Computed values

monoclinic TiSe3 (titanium selenide) (P21/m, #11) / r2SCAN+rVV10 / mass density: 5.44 g/cm3 / energy relative to competing phases: 11 meV/atom / cohesion energy: 4.22 eV per atom
CoPd5Si3 (Amm2) / r2SCAN / mass density: 9.00 g/cm3 / cohesion energy: 4.90 eV per atom / N(EF): 0.136 per eV per atom
YMoSe3 (P-1) / r2SCAN+rVV10 / mass density: 6.12 g/cm3 / energy relative to competing phases: 153 meV/atom / cohesion energy: 4.97 eV per atom / N(EF): 0.21 per eV per atom
Fe10Ge3Si3 (P-62m) / r2SCAN / mass density: 7.42 g/cm3 / energy relative to competing phases: 109 meV/atom / cohesion energy: 4.58 eV per atom / N(EF): 0.62 per eV per atom
triclinic Cu2Fe2WS5 (copper iron tungsten sulfide) (P-1, #2) / r2SCAN+rVV10 / mass density: 5.59 g/cm3 / energy relative to competing phases: 77 meV/atom / cohesion energy: 4.71 eV per atom / N(EF): 0.19 per eV per atom
NiAlAsSe (P4/nmm) / r2SCAN+rVV10 / mass density: 5.55 g/cm3 / energy relative to competing phases: 303 meV/atom / cohesion energy: 3.96 eV per atom / N(EF): 0.33 per eV per atom
trigonal Ti-Mn-Fe-Sn compound Ti2Mn2FeSn (P-3m1, #164) / r2SCAN / mass density: 6.89 g/cm3 / cohesion energy: 4.13 eV per atom / N(EF): 0.924 per eV per atom
Y2MoN3 (P-1) / r2SCAN / mass density: 6.84 g/cm3 / energy relative to competing phases: 128 meV/atom / cohesion energy: 6.11 eV per atom